a-In-Zn-O (cation ratio In:Zn = 1:2), nearest metal to an H on metal at an O vacancy holding one H (charge +1); r²SCAN ΔSCF (remark: not checked against measurements; a learned potential made the glass; some sites include a lasting rearrangement of the glass); 1-sigma scatter of the Zn 2p core-electron binding energy shift (ΔCEBE) across 5 sites where the atom concerned is zinc: 0.20 eV
amorphous In-Ga-Zn oxide (In:Ga:Zn = 5:1:6), nearest metal to an H on metal at an O vacancy holding one H (charge -1; with two electrons trapped on metals); LAK ΔSCF on r²SCAN geometries (remark: not checked against measurements; a learned potential made the glass; most sites may ionize in a larger cell; some sites include a lasting rearrangement of the glass; most sites are probably less stable than at charge +1); 1-sigma scatter of the Zn 2p core-electron binding energy shift (ΔCEBE) across 4 sites where the atom concerned is zinc: 0.16 eV
amorphous multicomponent oxide with In, Ga and Zn cations in a mole ratio of 2:1:1, metal atom (of those within 4 Å) whose 1s level changes most at an O vacancy (charge +2); r²SCAN ΔSCF (remark: not checked against measurements; a learned potential made the glass; some sites aren't minima in HSE06; most sites include a lasting rearrangement of the glass); 1-sigma scatter of the Zn 2p core-electron binding energy shift (ΔCEBE) across 9 sites where the atom concerned is zinc: 0.16 eV
amorphous multicomponent oxide with In, Ga and Zn cations in a mole ratio of 1:1:2, metal with a share of the trapped electrons at an O vacancy holding one H (charge -1; with two electrons trapped on metals); LAK ΔSCF on r²SCAN geometries (remark: not checked against measurements; a learned potential made the glass; most sites may ionize in a larger cell; some sites include a lasting rearrangement of the glass; most sites are probably less stable than at charge +1); 1-sigma scatter of the Zn 2p core-electron binding energy shift (ΔCEBE) across 6 sites where the atom concerned is zinc: 0.18 eV
amorphous In-Ga-Zn oxide (In:Ga:Zn = 1:3:6), metal atom (of those within 4 Å) whose 1s level changes most at interstitial H (charge +1); LAK ΔSCF on r²SCAN geometries (remark: not checked against measurements; a learned potential made the glass; some sites aren't minima in HSE06; some sites include a lasting rearrangement of the glass); 1-sigma scatter of the Zn 2p core-electron binding energy shift (ΔCEBE) across 10 sites where the atom concerned is zinc: 0.41 eV
melt-quenched amorphous InGaZnO4 (quench rate 270 K/ps), nearest metal to an H on metal at an O vacancy holding one H (charge -1; with two electrons trapped on metals); r²SCAN ΔSCF (remark: not checked against measurements; a learned potential made the glass; most sites may ionize in a larger cell; most sites include a lasting rearrangement of the glass; most sites are probably less stable than at charge +1); 1-sigma scatter of the Zn 2p core-electron binding energy shift (ΔCEBE) across 7 sites where the atom concerned is zinc: 0.22 eV
a-Ga-Zn-O (cation ratio Ga:Zn = 1:1), nearest metal to an H on metal at interstitial H (charge -1); LAK ΔSCF on r²SCAN geometries (remark: not checked against measurements; a learned potential made the glass; some sites include a lasting rearrangement of the glass; most sites probably have a lower form); 1-sigma scatter of the Zn 2p core-electron binding energy shift (ΔCEBE) across 6 sites where the atom concerned is zinc: 0.33 eV
amorphous Ga-Zn oxide (Ga:Zn = 1:5), metal atom (of those within 4 Å) whose 1s level changes most at interstitial H (charge +1); LAK ΔSCF on r²SCAN geometries (remark: not checked against measurements; a learned potential made the glass; some sites include a lasting rearrangement of the glass); 1-sigma scatter of the Zn 2p core-electron binding energy shift (ΔCEBE) across 6 sites where the atom concerned is zinc: 0.30 eV